| Compound | Space group | Case | Theory | Calculated band gap by G0W0 [eV] |
|---|---|---|---|---|
| AuO3Se | P-1, No. 2 | - | G0W0@r2SCAN | 2.77 |
| KNaInAlF6 | F-43m | - | G0W0@r2SCAN | 7.24 |
| Li2Si4O9 | Pmc21 | - | G0W0@r2SCAN | 9.12 |
| Li2BiTaO6 | P2/c | - | G0W0@r2SCAN | 3.54 |
| LiAlSi2N4 | Pc | - | G0W0@r2SCAN | 6.82 |
| Na12CaO7 | R-3 | - | G0W0@r2SCAN | 3.98 |
| Ba2O6PbTe | C2/m, No. 12 | - | G0W0@r2SCAN | 3.50 |
| AgCs2I3 | Pnma, No. 62 | against: Si | G0W0@r2SCAN | 4.71 |
| F2Ga6IO14Sb | C2/m, No. 12 | - | G0W0@r2SCAN | 2.68 |
| O6PbSnTi | P-1, No. 2 | - | G0W0@r2SCAN | 3.07 |
| Sn3GeS8 | P-4 | - | G0W0@r2SCAN | 3.36 |
| Ga3Al2O6(AsO4) | C2/m | - | G0W0@r2SCAN | 6.13 |